formula; space group; system; method; remark; surface energy [J/m²]
CoGeMo; Pnma, #62; (001) slab, 13.9 Å thick layer; r2SCAN+rVV10; -; 2.72
AgAl5; P-3m1; (10-10) surface, 9.9 Å film; hybrid DFT (HSE06); doubtful: it includes the strain energy of another functional's geometry; 0.94